Simulation summary

Within HSE06, the (100) surface of NbFeNi2 (I4/mmm) (3.6 Å film) (remark: doubtful) is found to have a work function of 4.2 eV. the Au$_{3}$Ge$_{2}$ (0 1 0) surface (P$\bar{1}$) (21.0 Å slab) was studied in vdW-DF3-opt2, where its work function equals 4.7 eV. the Ta$_{10}$W (1 0 0) surface (C2/m) (17.5 Å slab) was studied in GGA-PBEsol, where its work function equals 3.7 eV. A (101) film of RuIrCu (about 10 Å thick, with Rh for the outermost Cu) was studied in HSE06, where its work function equals 4.8 eV. The (100) surface of LaNbMnGe2 (I-4m2) (8.1 Å film) was studied in GGA-PBEsol, where its work function equals 3.8 eV. The (10-10) surface of TiNi3Zn2 (P-3m1) (10.6 Å film) was studied in BEEF-vdW, where its work function equals 4.1 eV. Within r²SCAN, the (110) surface of LaYCu2 (Fm-3m) (9.9 Å film) is found to have a work function of 2.9 eV. Within r²SCAN, the (100) surface of CuIn5 (I4/mcm) (3.5 Å film) is found to have a work function of 4.1 eV. Within rev-vdW-DF2, a sheet of TiVSnS6 (R3) (1 layer) (remark: doubtful) is found to have a work function of 6.0 eV. the Ba$_{2}$LaAu (1 1 0) surface (P4mm) (13.8 Å slab) was studied in BEEF-vdW, where its work function equals 2.6 eV. Within HSE06, the Ru$_{3}$Rh$_{2}$CoAl$_{6}$ (0 0 1) surface (Immm) (18.8 Å slab) is found to have a work function of 4.7 eV. the WRu$_{2}$ (0 0 1) surface (I4$_{1}$/amd) (17.6 Å slab) was studied in r²SCAN, where its work function equals 4.9 eV.